{"formula": "GeAs₂S₂Te₂", "sg": "#166", "xc": "r²SCAN+rVV10", "remark": "doubtful", "density of states N(E) averaged over approximately E_F ± 0.2 eV [states/eV per atom]": 0.083}
{"formula": "NbTa₂CN₂", "sg": "#6", "case": "+3% biaxial strain in the (100) plane", "xc": "RPBE", "density of states N(E) averaged over approximately E_F ± 0.2 eV [states/eV per atom]": 0.252}
{"formula": "indium gallium aluminum selenide In₂GaAlSe₆", "sg": "#146", "case": "+1.5% uniaxial strain along [0001]", "xc": "GGA-PBE", "remark": "doubtful", "density of states N(E) averaged over approximately E_F ± 0.2 eV [states/eV per atom]": 0.014}
{"formula": "intermetallic PtAl", "sg": "#221", "case": "on the lattice of NiAl", "xc": "optB88-vdW", "density of states N(E) averaged over approximately E_F ± 0.2 eV [states/eV per atom]": 0.291, "avg. Fermi velocity v_F [10⁵ m/s]": 10.73}
{"formula": "intermetallic AgAl", "sg": "#166", "xc": "WC", "density of states N(E) averaged over approximately E_F ± 0.2 eV [states/eV per atom]": 0.350, "free-carrier plasma energy averaged over all directions [eV]": 8.088, "free-carrier plasma energy in the ab plane [eV]": 8.522, "Drude plasma energy ħω_p along the c axis [eV]": 7.141, "bulk resistivity × MFP, directional mean [10⁻¹⁶ Ω m²]": 8.507, "basal-plane ρλ [10⁻¹⁶ Ω m²]": 7.446}
{"formula": "TiNbCo4", "sg": "F-43m", "case": "-1.5% biaxial strain in the (110) plane", "xc": "GGA-PBEsol", "density of states N(E) averaged over approximately E_F ± 0.2 eV [states/eV per atom]": 1.478, "total energy per atom referenced to zero strain [meV atom⁻¹]": 8.485, "average in-plane normal stress (+ tensile, − compressive) [GPa]": -7.494}
{"formula": "ordered W₀.₅Mo₀.₅S₃", "sg": "#99", "xc": "rSCAN", "density of states N(E) averaged over approximately E_F ± 0.2 eV [states/eV per atom]": 0.228}
{"formula": "intermetallic Ni₂AuAg", "sg": "#25", "xc": "GGA-PBEsol", "density of states N(E) averaged over approximately E_F ± 0.2 eV [states/eV per atom]": 1.173, "avg. Fermi velocity v_F [10⁵ m/s]": 2.360, "spin polarisation of the electronic states near the Fermi level [%]": -60.75, "maximum local spin moment [μ_B]": 0.361}
{"formula": "Ga₂Se₂Te", "case": "isolated sheet, on the lattice of Sb2Se2Te", "xc": "GGA-PBEsol", "remark": "doubtful", "density of states N(E) averaged over approximately E_F ± 0.2 eV [states/eV per atom]": 0.516}
{"formula": "ReSTe", "sg": "#187", "xc": "GGA-PBEsol", "density of states N(E) averaged over approximately E_F ± 0.2 eV [states/eV per atom]": 0.842}
{"formula": "GeNbO₃", "sg": "#38", "xc": "AM05", "density of states N(E) averaged over approximately E_F ± 0.2 eV [states/eV per atom]": 0.362}
{"formula": "niobium titanium nitride NbTiN₂", "sg": "#123", "case": "-2% biaxial strain in the (100) plane", "xc": "MS2", "density of states N(E) averaged over approximately E_F ± 0.2 eV [states/eV per atom]": 0.421, "avg. Fermi velocity v_F [10⁵ m/s]": 8.254}
{"formula": "GaInNSb", "sg": "#156", "case": "-1% biaxial strain in the (0001) plane", "xc": "r²SCAN", "density of states N(E) averaged over approximately E_F ± 0.2 eV [states/eV per atom]": 0.199}
{"formula": "InAuClBr", "sg": "#38", "xc": "r²SCAN+rVV10", "remark": "doubtful", "density of states N(E) averaged over approximately E_F ± 0.2 eV [states/eV per atom]": 0.045}
{"formula": "iridium cobalt nickel silicide IrCoNi₂Si₄", "sg": "#6", "xc": "WC", "density of states N(E) averaged over approximately E_F ± 0.2 eV [states/eV per atom]": 0.356}
{"formula": "Sr2NbWO6", "sg": "P4/m", "case": "at 12 GPa", "xc": "r²SCAN", "density of states N(E) averaged over approximately E_F ± 0.2 eV [states/eV per atom]": 0.231}